First-principles data

## Ta3N5 (Cmcm), interstitial F
r2SCAN results
remark: the guest may have taken a host atom's site
shortest F–Ta bond length, q = +5: 2.15 Å